DFT results

formula  space group  system  theory  formation energy of a 5 nm particle, from slabs that a learned potential relaxed and DFT didn't [eV per atom]
TlTmS2  R-3m  -  r2SCAN, with faces that a learned potential relaxed and DFT didn't  -1.628
CuSc2PTe2  R3m  -  r2SCAN+rVV10, with faces that a learned potential relaxed and DFT didn't  -1.005
NdAuO2  P63/mmc  -  r2SCAN, with faces that a learned potential relaxed and DFT didn't  -2.145
SrLa3Ga4Al2  Pmmn  -  r2SCAN, with faces that a learned potential relaxed and DFT didn't  -0.455
LiGdO2  R-3m  face: (0 0 1)  r2SCAN, with faces that a learned potential relaxed and DFT didn't  -2.901
TlNdTe4  P4/nbm  face: (0 0 1)  r2SCAN+rVV10, with faces that a learned potential relaxed and DFT didn't  -0.732
NdNiSb  P4/nmm  face: (0 0 1)  r2SCAN, with faces that a learned potential relaxed and DFT didn't  -0.667
Ba2Pt2BCl2  I4/mmm  -  r2SCAN+rVV10, with faces that a learned potential relaxed and DFT didn't  -1.537
Hg2Zr5N4  R-3m  -  r2SCAN, with faces that a learned potential relaxed and DFT didn't  -1.248
CuNbMoS4  Pm  face: (0 0 1)  r2SCAN, with faces that a learned potential relaxed and DFT didn't  -0.815
Ca2PtGaC6  P-6m2  -  r2SCAN, with faces that a learned potential relaxed and DFT didn't  -0.237
Li2Mg3F8  C2/m  -  r2SCAN, with faces that a learned potential relaxed and DFT didn't  -3.556